[rev-vdW-DF2] Ta2ZnBr5Cl (space group Cm): ΔEf = -0.90 eV atom⁻¹
[GGA-PBEsol] In5Sn2Bi4 (space group P2/m): ΔEf = 0.04 eV atom⁻¹
[r²SCAN] ordered InP0.5As0.5 (space group Cm): ΔEf = -0.38 eV atom⁻¹
[SevenNet-0 (machine-learned potential)] TiS (space group I4_1md): ΔEf = -1.39 eV atom⁻¹; vs observed: TiS (NiAs type, P63/mmc): formation enthalpy = -271.96 kJ/mol (298 K)
[GAM] BaRhPd2Ga4 (space group R-3m) (remark: doubtful: it includes the strain energy of another functional's geometry): ΔEf = -0.62 eV atom⁻¹
[HSE] Zr4InGe (space group P4/mcc): ΔEf = -0.52 eV atom⁻¹
[r2SCAN+D3(BJ)] VTe2H (space group R3m): ΔEf = -0.30 eV atom⁻¹
[HSE06+D3(BJ)] TaMoS4 (space group Pmma): ΔEf = -1.16 eV atom⁻¹